Simulation summary

a shorted capacitor of polar (Pca21) Hf0.5Zr0.5O2 (001) between Ta-ended TaC(111) electrodes, 8 cation planes thick, ordered alloy, rock-salt TaC strained to fit the film, abrupt single-domain model, polarization counted from cubic fluorite
functional: TASK on r2SCAN+rVV10 geometries
remark: the same calculation in r2SCAN+rVV10 missed its lab check; includes any change in the interface's bonding
change in the electron barrier on polarization switching (pointing away from the electrode minus toward it): -0.63 eV

shorted metal-ferroelectric-metal structure of Pca2_1 Hf$_{0.5}$Zr$_{0.5}$O$_2$(001) with Mo(110) as top and bottom electrodes, 8 cation planes thick, ordered alloy, bcc Mo strained to fit the film, abrupt single-domain model, polarization counted from cubic fluorite, with Al in place of all the outermost cations and 1/2 O removed for each outermost cation at its top interface, at the bottom electrode
functional: RPBE on r2SCAN+rVV10 geometries
remark: the same calculation in r2SCAN+rVV10 missed its lab check; includes any change in the interface's bonding
change in the electron barrier on polarization switching (pointing away from the electrode minus toward it): 0.08 eV

a shorted capacitor of tetragonal (P4mm) BaTiO3 (001) between Pt(001) electrodes, 17 cation planes thick, ending in BaO, fcc Pt strained to fit the film, abrupt single-domain model
functional: r2SCAN+rVV10
remark: this method missed its lab check; includes any change in the interface's bonding
change in the electron barrier on polarization switching (pointing away from the electrode minus toward it): -0.45 eV
change in the electron barrier on polarization switching (pointing away from the electrode minus toward it, scaled to a thick film): -0.40 eV
effective screening length: -0.051 Å

(0001)-oriented wurtzite Al$_{0.67}$Sc$_{0.33}$N between short-circuited aluminum-terminated RuAl(001) electrodes, abrupt-interface single-domain slab with 8 cation planes, minority cations forming ordered zigzag chains, film lattice imposed in plane on CsCl-type RuAl
functional: RPBE on r2SCAN+rVV10 geometries
remark: the same calculation in r2SCAN+rVV10 missed its lab check; the electrode is strained by up to 5.5%; includes any change in the interface's bonding
change in the electron barrier on polarization switching (pointing away from the electrode minus toward it): -0.05 eV

(0001)-oriented wurtzite Al$_{0.67}$Sc$_{0.33}$N between short-circuited aluminum-terminated RhAl(001) electrodes, abrupt-interface single-domain slab with 8 cation planes, minority cations forming ordered zigzag chains, film lattice imposed in plane on CsCl-type RhAl
functional: LDA on r2SCAN+rVV10 geometries
remark: the same calculation in r2SCAN+rVV10 missed its lab check; the electrode is strained by up to 5.3%; a band edge may be pinned at the Fermi level; includes any change in the interface's bonding
change in the electron barrier on polarization switching (pointing away from the electrode minus toward it): -0.99 eV

(0001)-oriented wurtzite Al$_{0.67}$Sc$_{0.33}$N between short-circuited titanium-terminated TiN(111) electrodes, 8 cation planes thick, ordered alloy with zigzag chains of the rarer cation, rock-salt TiN strained to fit the film, abrupt single-domain model, with 1/3 N removed for each outermost cation at its top interface, at the top electrode
functional: TASK on r2SCAN+rVV10 geometries
remark: the same calculation in r2SCAN+rVV10 missed its lab check; the electrode is strained by up to 5.6%; includes any change in the interface's bonding
change in the electron barrier on polarization switching (pointing away from the electrode minus toward it): -0.20 eV

a shorted capacitor of tetragonal (P4mm) BaTiO3 (001) between RuO2-ended SrRuO3(001) electrodes, 17 cation planes thick, ending in BaO, cubic perovskite SrRuO3 strained to fit the film, abrupt single-domain model, with Ca in place of all the outermost cations at its top interface, at the top electrode
functional: r2SCAN+rVV10
remark: this method missed its lab check; sensitive to spin; a band edge is near the Fermi level in r2SCAN+rVV10, so carriers may spill into the film; includes any change in the interface's bonding
change in the electron barrier on polarization switching (pointing away from the electrode minus toward it): 0.71 eV
change in the electron barrier on polarization switching (pointing away from the electrode minus toward it, scaled to a thick film): 1.12 eV
effective screening length: 0.144 Å

shorted metal-ferroelectric-metal structure of Pca2_1 Hf$_{0.5}$Zr$_{0.5}$O$_2$(001) with W(110) as top and bottom electrodes, 8 cation planes thick, ordered alloy, bcc W strained to fit the film, abrupt single-domain model, polarization counted from cubic fluorite, with Al in place of all the outermost cations and 1/2 O removed for each outermost cation at its top interface, at the bottom electrode
functional: LDA on r2SCAN+rVV10 geometries
remark: the same calculation in r2SCAN+rVV10 missed its lab check; includes any change in the interface's bonding
change in the electron barrier on polarization switching (pointing away from the electrode minus toward it): -0.33 eV

tetragonal P4mm PbTiO$_3$(001) ferroelectric capacitor with Pt(001) electrodes under short-circuit boundary conditions, 9 cation planes thick, ending in TiO2, fcc Pt strained to fit the film, abrupt single-domain model
functional: RPBE on r2SCAN+rVV10 geometries
remark: the same calculation in r2SCAN+rVV10 missed its lab check; the film is so thin that its interfaces distort its middle; a band edge is near the Fermi level in r2SCAN+rVV10, so carriers may spill into the film; includes any change in the interface's bonding
change in the electron barrier on polarization switching (pointing away from the electrode minus toward it): 0.61 eV

(001)-oriented ferroelectric PbTiO$_3$ film (P4mm) sandwiched between short-circuited rhodium-terminated RhAl(001) electrodes, film: 17 cation layers, termination: PbO, electrodes: RhAl (CsCl prototype) strained to the film, model: abrupt single-domain
functional: LDA on r2SCAN+rVV10 geometries
remark: the same calculation in r2SCAN+rVV10 missed its lab check; the electrode is strained by up to 7.8%; includes any change in the interface's bonding
change in the electron barrier on polarization switching (pointing away from the electrode minus toward it): 0.31 eV

(001)-oriented ferroelectric KNbO$_3$ film (P4mm) sandwiched between short-circuited cobalt-terminated CoAl(001) electrodes, film: 17 cation layers, termination: KO, electrodes: CoAl (CsCl prototype) strained to the film, model: abrupt single-domain
functional: PBEsol on r2SCAN+rVV10 geometries
remark: the same calculation in r2SCAN+rVV10 missed its lab check; sensitive to spin; carriers spilled into the film in r2SCAN+rVV10, so barriers and fields reflect a pinned band edge, not the interface; includes any change in the interface's bonding
change in the electron barrier on polarization switching (pointing away from the electrode minus toward it): 0.64 eV

wurtzite Al$_{0.67}$Sc$_{0.33}$N(0001) film sandwiched between two Pd(111) electrodes under short-circuit boundary conditions, 8 cation layers, ordered zigzag chains of the minority cation, mismatch taken up by straining the fcc Pd, abrupt interfaces, no domain walls
functional: r2SCAN+rVV10
remark: this method missed its lab check; includes any change in the interface's bonding
change in the electron barrier on polarization switching (pointing away from the electrode minus toward it): 0.27 eV
change in the electron barrier on polarization switching (pointing away from the electrode minus toward it, scaled to a thick film): 0.28 eV
effective screening length: 0.012 Å

shorted metal-ferroelectric-metal structure of Pca2_1 Hf$_{0.5}$Zr$_{0.5}$O$_2$(111) with Ru(0001) as top and bottom electrodes, 6 cation planes thick, ordered alloy, hcp Ru strained to fit the film, abrupt single-domain model, polarization counted from cubic fluorite, with 1 O removed for each outermost cation at its top interface, at the bottom electrode
functional: r2SCAN+rVV10
remark: this method missed its lab check; includes any change in the interface's bonding
change in the electron barrier on polarization switching (pointing away from the electrode minus toward it): -0.26 eV
change in the electron barrier on polarization switching (pointing away from the electrode minus toward it, scaled to a thick film): -0.25 eV
effective screening length: -0.035 Å

shorted metal-ferroelectric-metal structure of Pca2_1 Hf$_{0.5}$Zr$_{0.5}$O$_2$(001) with Zr(0001) as top and bottom electrodes, film thickness 8 cation planes, ordered cation arrangement, misfit strain taken up by hcp Zr, sharp interfaces, no domain walls, P measured from cubic fluorite
functional: PBEsol on r2SCAN+rVV10 geometries
remark: the same calculation in r2SCAN+rVV10 missed its lab check; the electrode is strained by up to 6.6%; an electrode reconstructed; includes any change in the interface's bonding
change in the electron barrier on polarization switching (pointing away from the electrode minus toward it): -0.43 eV

short-circuited CoSi$_2$(001)/Hf$_{0.5}$Zr$_{0.5}$O$_2$(001)/CoSi$_2$(001) capacitor with a ferroelectric Pca2_1 film and Si-terminated electrodes, 8 cation planes thick, ordered alloy, fluorite-type CoSi2 strained to fit the film, abrupt single-domain model, polarization counted from cubic fluorite, with 1 O removed for each outermost cation at its top interface, at the top electrode
functional: PBEsol with a finer k-mesh on r2SCAN+rVV10 geometries
remark: the same calculation in r2SCAN+rVV10 missed its lab check; the electrode is strained by up to 5.1%; includes any change in the interface's bonding
change in the electron barrier on polarization switching (pointing away from the electrode minus toward it): 0.89 eV

a shorted capacitor of wurtzite Al0.67Sc0.33N (0001) between Ta-ended TaC(111) electrodes, 8 cation planes thick, ordered alloy with zigzag chains of the rarer cation, rock-salt TaC strained to fit the film, abrupt single-domain model
functional: LDA on r2SCAN+rVV10 geometries
remark: the same calculation in r2SCAN+rVV10 missed its lab check; carriers spilled into the film in r2SCAN+rVV10, so barriers and fields reflect a pinned band edge, not the interface; includes any change in the interface's bonding
change in the electron barrier on polarization switching (pointing away from the electrode minus toward it): 1.09 eV